Simulation summary

(10-11) rhombohedral C2MoTi surface in R-3m, #166, terminated by Ti over C; r2SCAN; WF 3.05 eV
(10-10) hexagonal InIrTb surface in P-62m, #189, terminated by Tb over Ir; r2SCAN; WF 3.21 eV
(010) orthorhombic La4Ni3O10 surface in Cmce, #64, terminated by O over La; r2SCAN; WF 2.86 eV
(011) orthorhombic Ba3OSn surface in Imma, #74, terminated by Ba2Sn over O; r2SCAN+rVV10; WF 2.94 eV
C40 NbSi2 in P6222, (10-11) surface, ending in 2 Si over Si; r2SCAN; WF 5.02 eV [lab value: NbSi2 (P6222): work function 4.19 eV (298 K)]
(20-1) monoclinic Nb2Se surface in C2/m, #12, terminated by Se over Nb and Nb; r2SCAN; WF 3.93 eV
(10-10) rhombohedral NOZr6 surface in R32, #155, terminated by NOZr6 over NOZr6; r2SCAN; WF 3.08 eV
(100) monoclinic S3Ti8 surface in C2/m, #12, terminated by S over Ti, Ti and S; r2SCAN; WF 3.62 eV
(100) tetragonal NiPd3 surface in P4/mmm, #123, terminated by half a layer of Pd over NiPd; r2SCAN; WF 4.69 eV
(010) orthorhombic AlSiY surface in Cmcm, #63, terminated by half a layer of Al over Si; r2SCAN; WF 4.25 eV
(001) tetragonal Cd8Ge4Sr3 surface in I4/mmm, #139, terminated by Sr over Ge; r2SCAN; WF 2.14 eV
(10-10) hexagonal CrN2 surface in P63/mmc, #194, terminated by Cr over 4 N; r2SCAN; WF 4.14 eV
Ba7Al4Ge9 in Fmm2, (010) surface, ending in half a plane of Ba over Al; r2SCAN; WF 2.50 eV
(211) cubic Ir4Sn4Sr3 surface in I-43m, #217, terminated by Sr (out of SrIrSn) over Sn; r2SCAN; WF 2.78 eV
(01-12) rhombohedral PtRh3Y2 surface in R-3m, #166, terminated by half a layer of Rh over Y; r2SCAN; WF 3.70 eV
(10-11) epsilon-InNi surface, terminated by In over InNi; r2SCAN; WF 4.12 eV
(110) antiperovskite Fe3NRh surface in Pm-3m, #221, terminated by half a layer of Fe over FeRhN; r2SCAN; WF 3.89 eV
(11-20) hexagonal AgAl3Sc3Si2 surface in P-62m, #189, terminated by 2 Al over AgSi2; r2SCAN; WF 4.21 eV
(10-11) hexagonal CEr5Ge3 surface in P63/mcm, #193, terminated by C over Er; r2SCAN; WF 2.62 eV
(001) monoclinic Ag3AuSr2 surface in Cm, #8, terminated by Ag over SrAu; r2SCAN; WF 3.36 eV
(100) orthorhombic Ag2Ge4Pd2Sr3 surface in Immm, #71, terminated by Ag2Ge4Pd2Sr3 over Ag2Ge4Pd2Sr3; r2SCAN; WF 3.64 eV
(10-10) hexagonal Co12P7Sc2 surface in P-6, #174, terminated by Co over P and Sc; r2SCAN; WF 4.20 eV
CeErS3 in P21/m, (100) surface, ending in S over Er (out of ErS), S (out of ErS) and CeS; r2SCAN; WF 4.26 eV
(110) cubic IrLi2Mg surface in P-43m, #215, terminated by Li4Mg2Ir2 over Li; r2SCAN; WF 3.69 eV
(010) orthorhombic BIrLi surface in Fddd, #70, terminated by B over 2 Ir; r2SCAN; WF 5.20 eV
(001) tetragonal CuMg4O5 surface in I4/mmm, #139, terminated by MgO over MgO, MgO and CuO; r2SCAN; WF 3.18 eV
(010) orthorhombic HfNTi2 surface in Cmmm, #65, terminated by Ti over HfN; r2SCAN; WF 3.42 eV
(100) cubic In2OSc6 surface in Fm-3m, #225, terminated by Sc4O over Sc2In2; r2SCAN; WF 3.32 eV
(10-11) rhombohedral C3Fe17Y2 surface in R-3m, #166, terminated by Fe over Fe and Fe4C; r2SCAN; WF 4.07 eV
Fe6GaSi in P4/mmm, (101) surface, ending in 2 Fe over GaSi; r2SCAN; WF 3.77 eV
(110) fcc Ca surface in Fm-3m, #225, terminated by Ca over Ca; r2SCAN; WF 2.85 eV [lab value: Ca (Fm-3m): work function 2.8 eV (polycrystal, averaged literature data)]
(0001) hexagonal MnSb3Zr5 surface in P-62m, #189, terminated by Zr3Sb3 over 2 Zr; r2SCAN; WF 4.04 eV